{"formula": "CuGa3As2Te2", "sg": "P-4m2", "case": "pair: Cu Ga", "xc": "PET-MAD, in a cluster expansion on structures that the potential relaxed and DFT didn't", "remark": "or higher", "temperature of complete disorder from a cluster expansion fitted to a machine-learned potential [K]": 4000}